First-principles data

When Hf₂TiSiO₈ [I4̄m2] (external pressure of 6 GPa) is calculated with r2SCAN (remark: without LO-TO splitting), the top zone-centre optical mode is 1003 cm⁻¹.
We ran r2SCAN on the Mg-Sc-Zn-Cu compound Mg₄Sc₄ZnCu [Cmmm] (remark: without LO-TO splitting) and found that its top zone-centre optical mode is 268 cm⁻¹.
We ran PET-OMAD-S (machine-learned potential) on ZnCd₄S₂Se₃ [R3m] (biaxially strained by +1% in the (0001) plane) (remark: without LO-TO splitting) and found that its top zone-centre optical mode is 288 cm⁻¹.
We ran HSE06 on niobium ruthenium silicide (NbRuSi) [P4/nmm] (remark: without LO-TO splitting) and found that its top zone-centre optical mode is 378 cm⁻¹.